formula; symmetry; system; theory; remark; result
a-InGaZnO (In:Ga:Zn = 1:2:1); -; "O atom (neighbours Ga at 1.85 Å (which has 4 O), In at 2.12 Å (5 O), In at 2.12 Å (4 O); 3.14 Å from the defect) at an O vacancy holding one H (charge +1; as H on metal; the missing O was bonded to 2 In and 1 Ga; nearest metals Ga at 1.9 Å, In at 2.3 Å, In at 2.3 Å, Zn at 3.0 Å and In at 3.7 Å)"; r²SCAN; "such values missed their lab check; a learned potential made the glass"; "¹⁷O C_Q 6.33 MHz; electric-field-gradient (EFG) asymmetry η 0.13"
crystalline FeF3; R-3c; etch reaction FeF3(s) + 3 CH4(g) → Fe(CH3)3(g) + 3 HF(g); r2SCAN+rVV10; -; overall reaction energy per atom removed 7.54 eV
α-quartz SiO2(10-10) with 7.6 vicinal silanols per nm², after adsorbing 6.1 HF per nm²; -; removal of one surface atom as H2O(g), 1.31 nm² surface cell; rev-vdW-DF2//r2SCAN+rVV10; "not checked against measurements; an upper bound"; removal energy of the most easily removed site found, with surface species providing any ligands 0.68 eV
tetragonal SrTiO3; I4/mcm; Rh on Ti's site, charge -1; r²SCAN; such values missed their lab check; O 1s binding-energy shift from the defect-free crystal in the initial-state approximation (average of 6 atoms 2.0 Å from the defect center) 0.36 eV
OH/H-terminated Ge(100)-(2×1), one OH and one H per dimer with the OH all on one side of the row, with 0.8 OH per nm² replaced by Cl; -; 1.28 nm² surface cell; r2SCAN+rVV10; -; "mean atoms-in-molecules (AIM) charge by Bader partitioning for added Cl with Ge coordination number 1 -0.57 e; average Cl-Ge distance for added Cl with 1 bonded Ge neighbors 2.202 Å"
substitutional nitrogen (N_O) near the interface in an amorphous Al2O3-on-InGaZn4O7 stack, both layers amorphous; -; a-InGaZn4O7 side, 6.4 Å from interface 1, local coordination 1 Ga + 1 In + 2 Zn; HSE06; "one site in one model; the glass itself may hold the carrier; includes a wider rearrangement of the stack; this method missed its lab check"; "thermodynamic transition level ε(+2/+1) relative to the valence band maximum of amorphous InGaZn4O7 1.48 eV; (+2/+1) charge transition level below the CBM of amorphous InGaZn4O7 1.00 eV; thermodynamic transition level ε(+2/+1) relative to the valence band maximum of amorphous Al2O3 1.15 eV; (+2/+1) charge transition level below the CBM of amorphous Al2O3 4.29 eV; thermodynamic transition level ε(+1/-1) relative to the valence band maximum of amorphous InGaZn4O7 1.49 eV; (+1/-1) charge transition level below the CBM of amorphous InGaZn4O7 0.99 eV"
a-InGaZnO (In:Ga:Zn = 1:4:1); -; "O atom (bonded to 2 Ga and 1 Zn; 3.96 Å from the defect) at an O vacancy with one H 2.5 Å away (charge +1; as H on metal; the missing O was bonded to 3 Ga; the metals nearest to the vacant site are Ga at 1.8 Å, Ga at 2.2 Å, Ga at 2.3 Å, Zn at 2.8 Å and Ga at 3.1 Å)"; r²SCAN; "not checked against measurements; a learned potential made the glass; without the cell's charged background, about 0.2 eV higher per unit of positive charge; with the core hole its sign may differ"; "initial-state oxygen 1s core-electron binding energy minus its mean value in the film without defects -0.26 eV; initial-state oxygen 1s core-electron binding energy minus that of the same atom without the defect -0.45 eV"
4H-SiC; P63mc; interstitial Fe, 4H polytype, charge -2, atom: Si with 4 C at 1.88 to 1.95 Å and 1 Fe at 2.21 Å, 2.2 Å from the defect; HSE06 ΔSCF on r2SCAN geometries; "such values missed their lab check; the frozen core may make Si's shifts 10 to 20% too large"; "Si 2p XPS chemical shift vs. the equivalent site in the defect-free crystal -1.15 eV; Si 2p core-level binding energy shift relative to the average over Si sites in the perfect crystal -1.13 eV"